{"compound": "C-on-Si substitution near the SiO2/4H-SiC interface in polar-face model 3", "system": "4.1 Å into the amorphous SiO2 from interface 1, the Si face, (0001), of 4H-SiC against SiO2, at a site bonded to 4 O", "method": "TASK", "remark": "one site in one model; one charge is only metastable; includes a wider rearrangement of the stack; the same calculation in HSE06 missed its lab check", "+1/0 trap level above the valence band edge of 4H-SiC [eV]": -1.74}